DFT results

r²SCAN (our DFT code, on a learned potential's structure, mesh ang: 32) predicts that a Σ3(111) twin boundary in molybdenum with sulfur atoms occupying interstitial positions 1 and 3 has a segregation energy per defect of -2.21 eV.
HSE predicts that the Si hop along the Si⁺–O–Si³⁺ bridge (across 28, ∠Si–O–Si = 150°) in model G of the SiO2/Si(110) interface at a strain of -3.0% has a formation energy relative to the atom in crystalline Si of 4.49 eV, an energy change in the hop of 0.380 eV and a migration barrier of 1.57 eV.
r²SCAN predicts that a Σ5(210) grain boundary in Mo with O for its tight atom has a segregation energy per defect of -3.07 eV, a boundary energy of 0.0300 J/m² and an excess volume of 0.552 Å.
r²SCAN predicts that the Σ19(331) GB of Rh with S_i (site 1) + O_Rh (loose site) has a segregation energy per defect of -1.55 eV and an excess volume of 1.65 Å.
the mean of r²SCAN and BEEF-vdW gives oxygen on a monolayer of Rh on Ir on Rh(111) at -2.5% strain a O adsorption energy at 1/4 ML of -1.93 eV, a O adsorption energy from 1/4 to 1/2 ML of -1.40 eV, a O adsorption energy from 1/2 to 1 ML of -0.11 eV, a change in work function at 1/4 ML of 0.71 eV, a upright O vibration at 1/4 ML of 505 cm⁻¹ and an energy of swapping the top two layers under oxygen of 0.20 eV/atom.
r²SCAN predicts that Se for Si in plane 2 (site 2, with 4 Si as neighbours) at a contact of amorphous Ni0.50Si0.50 on Si, sample 4 has a volume added by the dopant of 6.43 Å³, an energy left once the dopant is taken out of -0.00015 eV and a volume change left once the dopant is taken out, in size of 0.15 Å³.
HSE predicts that Ge diffusion via the O-Si⁴⁺-O path in a-SiO2 (model E, +1.5% strain, around 25, ∠Si-O-Si = 120° and 124°) has an energy change in the hop of 0.430 eV.
HSE06+SOC predicts that substitutional B on Si site 1 (1 Ti and 4 Si neighbors) in layer 2 of the a-Ti0.50Si0.50/Si interface (sample 11) has a segregation energy from the bulk of -0.69 eV and a shift of the electron barrier of 0.100 eV.
BEEF-vdW (VASP) gives O-covered Co(0001) prepared by dosing 1.6 L of O2 at 300 K an adsorption energy of the last O atoms of -2.04 eV and a mean O adsorption energy of -2.35 eV.
HSE06 (our DFT code, on a learned potential's structure, coarse mesh) predicts that the Σ13(510) boundary of Mo with C segregated to both interstitial position 1 and the compact substitutional site has a segregation energy per defect of -1.71 eV and a boundary energy of -0.0100 J/m².
HSE06 (our DFT code, layers: 4, spin orbit: False) gives O2 on a Ru(0001)-supported Pt monolayer with no preadsorbed species a O2 dissociation barrier of 1.9 eV, a O2 dissociative adsorption energy of 0.18 eV and a work function before O2 arrives of 5.57 eV.
r²SCAN (our DFT code, on a learned potential's structure, mesh ang: 32) predicts that the H-substituted Ir Σ27(115) grain boundary (structure II, tight site) has a segregation energy per defect of -0.62 eV and a boundary energy of 1.35 J/m².
r²SCAN (VASP, on a learned potential's structure, cutoff ev: 450, mesh ang: 32) gives Cu Σ11(113) GB + C_i (site 1) + C_i (site 3) in a ×3 cell a segregation energy per defect of -0.67 eV and a boundary energy of -0.31 J/m².
r²SCAN (VASP, relaxed, k points: 4) gives P for Si in plane 1 (site 1, with 2 Ge and 2 Si as neighbours) at a contact of amorphous Ti0.33(Si,Ge)0.67 on Si0.5Ge0.5, sample 2 a segregation energy from the bulk of -0.93 eV, a shift of the electron barrier of -0.233 eV and a volume added by the dopant of -1.36 Å³.
HSE06 (CP2K, on relaxed structures, auxiliary basis: admm-tz2p, force limit: 0.02) predicts that As hopping along Si⁴⁺-O-Si⁴⁺ in amorphous SiO2, model A (across 1: Si-O-Si 119°) has a formation energy relative to the atom in crystalline Si of 3.21 eV.
r²SCAN predicts that wide sample 6 of Si0.5Ge0.5 contacted by amorphous Ti0.50(Si,Ge)0.50 with Se substituted for Si at site 3 of plane 3 (coordination: 4 Si) has a volume added by the dopant of 9.52 Å³, an energy left once the dopant is taken out of 0.0019 eV and a volume change left once the dopant is taken out, in size of 0.46 Å³.
CCSD(T) (PySCF, basis: def2-TZVPD) predicts that C2H4 release from F3Si-CH2CH2F has a barrier of 1.263 eV.
the mean of r²SCAN and BEEF-vdW predicts that oxygen adsorbed on an Ir bilayer on Ru(0001) at a strain of -4.2% has a O adsorption energy at 1/4 ML of -1.40 eV, a O adsorption energy from 1/4 to 1/2 ML of -0.86 eV, a change in work function at 1/4 ML of 0.31 eV, a upright O vibration at 1/4 ML of 549 cm⁻¹ and an energy of swapping the top two layers under oxygen of 0.00 eV/atom.
r²SCAN (VASP, relaxed, mesh: 4, test path: True) predicts that B migration along the Si¹⁺–Si¹⁺–O path at the Si(110)/SiO2 interface (model A, entry 29, Si–Si bond length 2.38 Å, Si–O–Si bond angle 143°) has a migration barrier of 1.30 eV.
HSE gives the Al hop across Si-O-Si unit no. 27 (137°), along Si(IV)-O-Si(IV), in SiO2 glass (model B) a formation energy relative to the atom in crystalline Si of 2.37 eV, an energy change in the hop of 0.000 eV and a migration barrier of 0.57 eV.
r²SCAN gives a (11-23) grain boundary in Ru with interstitial O at site 2 a segregation energy per defect of -1.88 eV and an excess volume of 0.436 Å.
HSE06+SOC predicts that sample 13 of Si0.5Ge0.5 contacted by amorphous Ti0.50(Si,Ge)0.50 with the Si atom at site 1 of plane 1 (adjacent to 2 Ge and 2 Si) replaced by Al has a segregation energy from the bulk of -0.41 eV and a shift of the electron barrier of 0.130 eV.
r²SCAN (VASP, four layers) predicts that oxygen adsorbed on a Cu bilayer on Ni(111) at a strain of +3% has a O adsorption energy at 1/4 ML of -1.76 eV, a O adsorption energy from 1/4 to 1/2 ML of -0.38 eV and a O adsorption energy from 1/2 to 1 ML of 1.07 eV.
r²SCAN (CP2K, on a learned potential's structure, f shell: True, mesh ang: 28, transmission mesh ang: 130) gives a Σ5(310) grain boundary in Cu with a vacancy at the loose site in a 2-fold supercell a specific resistance of 0.251 fΩ m².
r²SCAN (our DFT code, on VASP's structure) gives substitutional In on Si site 2 of plane 2, with 4 Si nearest neighbors, in sample 4 of an amorphous Ti0.33Si0.67 contact to Si a segregation energy from the bulk of -0.69 eV and a shift of the electron barrier of 0.286 eV.
r²SCAN (our DFT code, on VASP's structure) predicts that S for Ge in plane 1 (site 7, with 3 Ti, 2 Ge and 1 Si as neighbours) at a contact of amorphous Ti0.50(Si,Ge)0.50 on Si0.5Ge0.5, wide sample 3 has a segregation energy from the bulk of -2.37 eV and a shift of the electron barrier of -0.067 eV.
r²SCAN gives sample 4 of Si0.5Ge0.5 contacted by amorphous Ti0.50(Si,Ge)0.50 with the Si atom at site 1 of plane 4 (adjacent to 1 Ge and 3 Si) replaced by Ga a volume added by the dopant of 0.0889 Å³, an energy left once the dopant is taken out of 0.00088 eV and a volume change left once the dopant is taken out, in size of 0.57 Å³.
LDA (VASP, on a learned potential's structure, mesh ang: 32) gives a Σ9(114) grain boundary in Mo, second form, with its roomy atom taken out and its tight atom taken out a segregation energy per defect of -3.00 eV and a boundary energy of 2.173 J/m².
r²SCAN gives As for Ge in plane 2 (site 2, with 4 Ge as neighbours) at a contact of amorphous Ti0.50Ge0.50 on Ge, sample 1 a volume added by the dopant of 0.842 Å³, an energy left once the dopant is taken out of -0.00025 eV and a volume change left once the dopant is taken out, in size of 0.11 Å³.
BEEF-vdW (VASP, free layers: 3, k points: 12, layers: 7) predicts that oxygen adsorbed on a Pd bilayer on Pt(111) at a strain of +2.2% has a O adsorption energy at 1/4 ML of -1.19 eV, a O adsorption energy from 1/4 to 1/2 ML of -0.65 eV and a O adsorption energy from 1/2 to 1 ML of 0.42 eV.
HSE06+SOC gives substitutional Ga on Si site 1 of plane 3, with 4 Si nearest neighbors, in sample 7 of an amorphous Ti0.50Si0.50 contact to Si a segregation energy from the bulk of -1.07 eV and a shift of the electron barrier of 0.481 eV.
r²SCAN (VASP, relaxed, k points: 4) predicts that sample 7 of the Si/amorphous Ti0.50Si0.50 junction with Si replaced by P at site 1 of the film (neighbour shell of 3 Ti and 2 Si) has a segregation energy from the bulk of -0.98 eV, a shift of the electron barrier of -0.03 eV and a volume added by the dopant of 0.0730 Å³.